Q: What does GGA-PBEsol give for a 3-atom indium cluster adsorbed on the α-cristobalite SiO2(101) surface bearing 2.4 trimethylsiloxy and 2.4 OH groups per nm² (best structure from the search, no reaction with the substrate) (remark: the same calculation in r2SCAN+rVV10 missed its lab check; an atom lies within the surface; may include a change of the surface itself)?
A: The Eb/n relative to isolated adatoms (positive = attractive) is 0.67 eV and the dissociation energy for loss of one atom as an isolated adatom is 1.28 eV.

Task: estimate the r²SCAN+rVV10 result for Al_2 cluster on β-Si3N4(10-10) with 4.5 NH2 and 4.5 NH groups per nm² (best structure from the search, no reaction with the substrate) (remark: this method missed its lab check; may include a change of the surface itself).
Answer: Eb/n relative to isolated adatoms (positive = attractive) 0.54 eV and dissociation energy for loss of one atom as an isolated adatom 1.07 eV

Q: What does rev-vdW-DF2 give for a 3-atom Rh cluster on Si(100)-(2×1), with one H on each dimer atom (lowest form found, including any reaction with the surface) (remark: the same calculation in r2SCAN+rVV10 missed its lab check; an atom lies within the surface; it reacts with the surface, and a lower structure may well be missing)?
A: The Eb/n relative to isolated adatoms (positive = attractive) is 0.58 eV.

Q: What does rev-vdW-DF2 give for a supported Bi_3 cluster on a single layer of WS2 (best structure from the search, no reaction with the substrate) (remark: the same calculation in r2SCAN+rVV10 missed its lab check)?
A: The Eb/n relative to isolated adatoms (positive = attractive) is 1.64 eV, the dissociation energy for loss of one atom as an isolated adatom is 2.24 eV and the per-atom atomization energy of the supported cluster, to free atoms and the bare surface is 1.97 eV.

Task: estimate the GGA-PBEsol result for a cluster of 2 zinc atoms on the otherwise adsorbate-free (110) face of rutile TiO2 (best structure from the search, no reaction with the substrate) (remark: the same calculation in r2SCAN+rVV10 missed its lab check; depends on the slab's thickness).
Answer: Eb/n relative to isolated adatoms (positive = attractive) 0.53 eV, dissociation energy for loss of one atom as an isolated adatom 1.06 eV, E_f/atom, referenced to the bulk metal 0.80 eV and per-atom atomization energy of the supported cluster, to free atoms and the bare surface 0.78 eV

Task: estimate the r²SCAN+rVV10 result for Ru_2/Ge(100)-p(2×2), clean, asymmetric dimers (lowest energy found, reactions with the surface allowed) (remark: this method missed its lab check; an atom lies within the surface; the lowest form lies wholly beneath the top layer; it reacts with the surface, and a lower structure may well be missing).
Answer: Eb/n relative to isolated adatoms (positive = attractive) -0.69 eV, E_f/atom, referenced to the bulk metal 1.01 eV and per-atom atomization energy of the supported cluster, to free atoms and the bare surface 5.66 eV

Q: What does GGA-PBEsol give for a cluster of 6 Au atoms on a single layer of 1T-SnS2 (best structure from the search, no reaction with the substrate) (remark: the same calculation in r2SCAN+rVV10 missed its lab check; rests on an intact structure that is metastable against reacting with the surface)?
A: The Eb/n relative to isolated adatoms (positive = attractive) is 0.76 eV and the dissociation energy for loss of one atom as an isolated adatom is 1.00 eV.

Task: estimate the r²SCAN+rVV10 result for a 2-atom Mn cluster on the bare GaN(10-10) surface (best structure from the search, no reaction with the substrate) (remark: this method missed its lab check; the intact adatom is only metastable).
Answer: Eb/n relative to isolated adatoms (positive = attractive) 0.08 eV and dissociation energy for loss of one atom as an isolated adatom 0.16 eV

Task: estimate the GGA-PBEsol result for the Ti_3 cluster on H-terminated 4H-SiC(0001) (one H per top-layer Si atom) (lowest energy found, reactions with the surface allowed) (remark: the same calculation in r2SCAN+rVV10 missed its lab check; it reacts with the surface, and a lower structure may well be missing).
Answer: Eb/n relative to isolated adatoms (positive = attractive) 2.05 eV

Q: What does RPBE give for a 3-atom Pd cluster on the bare RuO2(110) surface (best structure from the search, no reaction with the substrate) (remark: the same calculation in r2SCAN+rVV10 missed its lab check; the slab's magnetism may be an artefact)?
A: The Eb/n relative to isolated adatoms (positive = attractive) is 0.34 eV, the dissociation energy for loss of one atom as an isolated adatom is 0.59 eV and the per-atom atomization energy of the supported cluster, to free atoms and the bare surface is 1.96 eV.

Q: What does RPBE give for a 3-atom Ta cluster on the bare ZrN(100) surface (best structure from the search, no reaction with the substrate) (remark: the same calculation in r2SCAN+rVV10 missed its lab check)?
A: The Eb/n relative to isolated adatoms (positive = attractive) is 1.23 eV, the dissociation energy for loss of one atom as an isolated adatom is 1.54 eV, the E_f/atom, referenced to the bulk metal is 2.27 eV and the per-atom atomization energy of the supported cluster, to free atoms and the bare surface is 5.21 eV.

Task: estimate the RPBE result for a 3-atom Re cluster on the bare NiAl(110) surface (best structure from the search, no reaction with the substrate) (remark: the same calculation in r2SCAN+rVV10 missed its lab check).
Answer: Eb/n relative to isolated adatoms (positive = attractive) 1.26 eV, dissociation energy for loss of one atom as an isolated adatom 2.20 eV, E_f/atom, referenced to the bulk metal 2.43 eV and per-atom atomization energy of the supported cluster, to free atoms and the bare surface 4.61 eV